DFT results

- Ta2Si (P-3m1), -2% biaxial strain in the (10-10) plane: DFT-HSE06 cell volume per atom 17.3 Å3/atom
- CaGeC (P4/nmm): DFT-PBEsol (remark: without LO-TO splitting) highest optical phonon frequency at Γ 767 cm^-1
- CoCa₂O₃ (P-3m1, no. 164): r2SCAN+rVV10 magnetic moment per atom 0.50 Bohr magnetons per atom
- SnZnCu₂Se₄ (Pmn2₁, no. 31): PBEsol+D3(BJ) (remark: doubtful: it includes the strain energy of another functional's geometry) formation energy -0.28 eV/atom; vs lab value: SnZnCu2Se4 (I-4): formation enthalpy -391.91 kJ/mol, or -0.50773 eV/atom (298 K, calorimetry from elements)
- CdCu2ZnO4 (P-42m): DFT-HSE06 (remark: doubtful: the cell and its end members may not have kept one structure) ΔE_mix vs. P-43m Cd₃ZnO₄ and P-43m Cu₃ZnO₄ -222.2 meV per atom
- ZnBa₃O (Pm-3m, no. 221): MACE-MPA-0 (machine-learned potential) wavenumber of the lowest-lying optical phonon at the Brillouin zone centre (negative if imaginary) 36.42 cm^-1
- AuInI₂ (C2/m, no. 12): DFT-r2SCAN calculated band gap 0.60 eV
- HgZnBeTe₃ (Cc, no. 9): DFT-PBEsol (remark: doubtful) static dielectric constant 13.8
- ZnH₂CdO₂Cl₂ (P3m1, no. 156): r2SCAN+D4 (remark: without LO-TO splitting) highest optical phonon frequency at Γ 3733 cm^-1
- AlGaN₂ (Pmmn, no. 59), at 8 GPa: DFT-r2SCAN first-shell Al bond distance (max.) 2.045 Å, relative volume change -2.833 %
- B19 AuTi (Pmma, no. 51): DFT-r2SCAN (remark: without LO-TO splitting) highest optical phonon frequency at Γ 211 cm^-1
- GaInKNaF₆ (F-43m, no. 216), +1.5% shear strain between [001] and [110]: DFT-r2SCAN calculated band gap 4.38 eV
- In₂Al₂PBi₃ (P3m1, no. 156): CAM-B3LYP calculated lowest direct bandgap 1.363 eV
- Ga₂W (Cmcm, no. 63): DFT-HSE06 calculated band gap 0.00 eV
- HfGe4SiN8 (R3m): PET-OMat-S (machine-learned potential) GH 139.6 GPa, modulus of elasticity (Hill average) 340.6 GPa, C11 431.7 GPa, C12 104.5 GPa, C13 93.79 GPa, C33 380.8 GPa
- Ga2TeS (P63mc), +0.8% biaxial strain in the (0001) plane: DFT (LDA) cell volume per atom 25.0 Å3/atom